With r²SCAN, we obtain for Zr5Si3 (Fmmm) a DOS within ~0.4 eV of E_F of 0.888 states/eV per atom.
Calculations on a Sb substitutional on Ta (Sb_{Ta}) (next to 6 N) in Ta2Nb4CN5 (Pmm2) (1 of 8 replaced) with r²SCAN+SOC yield a DOS within ~0.4 eV of E_F of 0.284 states/eV per atom.
Calculations on a Zr substitutional on Fe (Zr_{Fe}) in alpha-FeSi2 (1 of 8 replaced) with AM05 yield a DOS within ~0.4 eV of E_F of 0.572 states/eV per atom.
Calculations on Ag substituting for Ru in BaLaRu2Ge2 (P4mm) (1 in 8) with GGA-PBEsol yield a DOS within ~0.4 eV of E_F of 0.683 states/eV per atom.
With r²SCAN+D3(BJ), we obtain for a Pb substitutional on Si (Pb_{Si}) in 1T-SiTe2 (P-3m1) (1 of 9 replaced) a DOS within ~0.4 eV of E_F of 0.407 states/eV per atom.
With r²SCAN, we obtain for neutral antisite Co on the Ge sublattice (Co_{Ge}) in Co2Ge (P4/nmm) (24 atoms/cell) a DOS within ~0.4 eV of E_F of 0.810 states/eV per atom, a spin polarisation of the electronic states near the Fermi level of -57.91 %, a net spin magnetisation per cell of 21.23 μ_B and a maximum site-projected spin moment of 1.902 μ_B.
With r²SCAN+D3(BJ), we obtain for a Na substitutional on Zr (Na_{Zr}) in WC-type ZrTe (2.78% Na doping) a DOS within ~0.4 eV of E_F of 0.298 states/eV per atom.
With r²SCAN+rVV10, we obtain for a Fe substitutional on vanadium (Fe_{V}) in VMoRu (P4/nmm) (1 of 8 replaced) a DOS within ~0.4 eV of E_F of 0.717 states/eV per atom, a spin polarisation of the electronic states near the Fermi level of 6.24 %, a net spin magnetisation per cell of 3.689 μ_B and a maximum site-projected spin moment of 3.000 μ_B.
Calculations on a neutral Ga vacancy defect (Vac_{Ga}) (site 2 of 3) in Y2PtGa8 (P4/mmm) (33 atoms/cell) with SG4 yield a DOS within ~0.4 eV of E_F of 0.350 states/eV per atom.
Calculations on a P substitutional on Te (P_{Te}) in Cu3NiTe4 (P-43m) (1 of 16 replaced) with HSE (remark: doubtful: the cells may differ in a second way, such as a distortion that only some of them made, so their differences needn't come from the stated change) yield a DOS within ~0.4 eV of E_F of 0.406 states/eV per atom.
Calculations on a neutral Sb vacancy defect (Vac_{Sb}) in U2SbN2 (I4/mmm) (25 atoms/cell) with r²SCAN+SOC yield a DOS within ~0.4 eV of E_F of 0.787 states/eV per atom, a net spin magnetisation per cell of 16.71 μ_B, a maximum site-projected spin moment of 1.711 μ_B and a magnitude of the largest atomic orbital magnetic moment of 1.258 μ_B.
Calculations on MoP2 (Cmc21) with GGA-PBEsol yield a DOS within ~0.4 eV of E_F of 0.178 states/eV per atom.
Calculations on a neutral H interstitial (H_{i}) in Ta2V2CN3 (P3m1) (32 atoms/cell) with HSE yield a DOS within ~0.4 eV of E_F of 0.367 states/eV per atom.
With GAM, we obtain for a neutral S interstitial in Cu2Cr3SbS8 (R-3m) (28-atom cell) a DOS within ~0.4 eV of E_F of 0.158 states/eV per atom, a spin polarisation of the electronic states near the Fermi level of 24.77 %, a net spin magnetisation per cell of 16.01 μ_B and a maximum site-projected spin moment of 3.126 μ_B.
Calculations on a neutral B interstitial (B_{i}) in Hf5Ru6Sn (Immm) (24 atoms/cell) with r²SCAN yield a DOS within ~0.4 eV of E_F of 0.295 states/eV per atom.
With DFT-LDA, we obtain for a Te substitutional on S (Te_{S}) in famatinite (Cu3SbS4) (1 of 16 replaced) a DOS within ~0.4 eV of E_F of 0.328 states/eV per atom.
Calculations on a Bi substitutional on Te (Bi_{Te}) (site 3 of 3) in Nb2W2Se5Te3 (P1) (1 of 6 replaced) with SCAN+rVV10 yield a DOS within ~0.4 eV of E_F of 0.448 states/eV per atom.
Calculations on a neutral La vacancy defect (Vac_{La}) (14-fold site) in La5Ag2In (I4/mcm) (32 atoms/cell) with mTASK yield a DOS within ~0.4 eV of E_F of 0.963 states/eV per atom.
Calculations on an Ir substitutional on Co (Ir_{Co}) in CoSn2 (I4/mcm) (1 of 8 replaced) with r²SCAN yield a DOS within ~0.4 eV of E_F of 0.468 states/eV per atom.
Calculations on a neutral Er vacancy in ErFe2Si2 (I4/mmm) (25-atom cell) with GGA-PBEsol yield a DOS within ~0.4 eV of E_F of 1.667 states/eV per atom, a spin polarisation of the electronic states near the Fermi level of -66.03 %, a net spin magnetisation per cell of 16.42 μ_B and a maximum site-projected spin moment of 2.626 μ_B.
Calculations on Y2CdGe2 (P4/mbm) with r²SCAN yield a DOS within ~0.4 eV of E_F of 0.272 states/eV per atom.
With v2-sregTM, we obtain for NbW3S6Se2 (Imm2) (remark: doubtful) a DOS within ~0.4 eV of E_F of 0.267 states/eV per atom.
Calculations on TaMo3 (P-1) with r²SCAN+SOC yield a DOS within ~0.4 eV of E_F of 0.464 states/eV per atom.
Calculations on a Ca substitutional on K (Ca_{K}) in a sheet of KOsOCl4 (1 of 4 replaced) with r²SCAN yield a DOS within ~0.4 eV of E_F of 0.476 states/eV per atom, a spin polarisation of the electronic states near the Fermi level of -32.09 % and a maximum site-projected spin moment of 0.184 μ_B.
Calculations on neutral antisite Si on the Rh sublattice (Si_{Rh}) (11-fold site) in NbRh5Si (P4/mmm) (28 atoms/cell) with r²SCAN+SOC yield a DOS within ~0.4 eV of E_F of 0.619 states/eV per atom.
Calculations on neutral antisite Mo on the Si sublattice (Mo_{Si}) in MoRu2Si (P4/mmm) (32 atoms/cell) with HSE yield a DOS within ~0.4 eV of E_F of 0.407 states/eV per atom.
With r²SCAN, we obtain for a Mo substitutional on Ti (Mo_{Ti}) in Ti3Ni (Pm-3n) (1 of 24 replaced) a DOS within ~0.4 eV of E_F of 1.166 states/eV per atom.
Calculations on a neutral Mg vacancy defect (Vac_{Mg}) in MgLa2Si2 (P4/mbm) (30 atoms/cell) with r²SCAN yield a DOS within ~0.4 eV of E_F of 0.447 states/eV per atom.
Calculations on a Mo substitutional on Ta (Mo_{Ta}) (site 3 of 3) in VTa3NbC5 (R3m) (16.7% Mo doping) with DFT-LDA yield a DOS within ~0.4 eV of E_F of 0.419 states/eV per atom.
With HSE, we obtain for a neutral Ag-on-Al antisite in Ag2Zn5Al (I4/mmm) (32-atom cell) a DOS within ~0.4 eV of E_F of 0.227 states/eV per atom.
Calculations on a Sb substitutional on Te (Sb_{Te}) in SnTe2 (C2/m) (1 of 16 replaced) with HSE03 yield a DOS within ~0.4 eV of E_F of 0.534 states/eV per atom.
With HSEsol, we obtain for ordered Mg0.75Zn0.25Pt (C2/m) a DOS within ~0.4 eV of E_F of 0.195 states/eV per atom.